Computed values

Calculations on the gas-phase EI fragmentation pathway GeOBr2 + e⁻ → GeBr2 + O⁺ + 2e⁻ with PBE0-D3(BJ)//ωB97X-D3(BJ) (remark: not checked against measurements) yield a thermodynamic threshold energy at 0 K of 17.09 eV. With ωB97M-V//ωB97X-D3(BJ), we obtain for the gas-phase ion-pair formation e⁻ + Ta(O)Me2 → Ta(O)Me⁺ + CH3⁻ + e⁻ (remark: not checked against measurements) a thermodynamic threshold energy at 0 K of 10.68 eV.